First-principles data

Formula & Space group & Functional & Remark & ω$_{max}$(Γ) [cm⁻¹] \\
\hline
Pd$_7$PbSb$_2$ & Fmmm, #69 & PET-OMat-S (machine-learned potential) & without LO-TO splitting & 191 \\
Sr$_2$CaAl$_7$ & P$\bar{4}$m2, #115 & MACE-MPA-0 (machine-learned potential) & without LO-TO splitting & 313 \\